| Formula | System | Method | Remark | C 1s core-electron binding energy (CEBE) from the adsorbate-free substrate's vacuum level on a scale anchored to one measured line [eV] |
|---|---|---|---|---|
| amorphous SiO₂ after drying, with 1.4 free OH/nm² and exposed, strained Si centers | C atom (bonded to 3 H and N; one of 2 alike) of intact adsorbed SiMe3(NMe2), coverage 0.69 per nm² | PBEsol ΔSCF on r²SCAN+rVV10 geometries | its lab check passed, but had no case like this; one small patch, and a learned potential made the glass; the surface is metastable, as it has a lower form | 291.85 |